DFT results

[r2SCAN+rVV10] Hf10Ge7 in P-31m, neutral Hf vacancy (site 2 of 3), 34-atom cell: average DOS within approximately ±0.4 eV of the Fermi level = 0.538 states/eV per atom
[PBEsol] LaCoBN in P4/nmm, C replacing B, substituted fraction x = 1/8: energy of substitution = 0.88 eV
[PBEsol] WMoPtAl9 in P312, neutral W antisite on the Al site (site 2 of 4), 36-atom supercell, elemental reference states: defect formation enthalpy ΔHf = 1.03 eV
[HSE06+D3(BJ)] Mo4S3Se3Te2 in Cm, neutral S vacancy (site 3 of 3), 24-atom cell: calculated largest spacing between adjacent energy levels near the Fermi level = 0.386 eV, calculated E_gap (HOMO-LUMO) = 0.386 eV
[HSE06] (100) K2CuVSe4 surface in Fddd, 4.2 Å slab: electron affinity χ = 3.54 eV
[PBEsol] ZrTiNbN3 in I4mm: average DOS within approximately ±0.4 eV of the Fermi level = 0.401 states/eV per atom
[PBEsol] Mn2AlB2 MAB phase, Pd replacing Mn, substituted fraction x = 1/10: average DOS within approximately ±0.4 eV of the Fermi level = 0.588 states/eV per atom, spin polarization ratio near the Fermi energy = 7.67 %, net μ_spin per cell = 2.279 μB, largest atomic spin magnetic moment = 0.636 μB
[PET-OMat-S (machine-learned potential)] Ti2VMo5N4 in Pmm2, neutral N vacancy (next to 5 Mo and 1 V), 24-atom supercell, elemental reference states: defect formation enthalpy ΔHf = 1.01 eV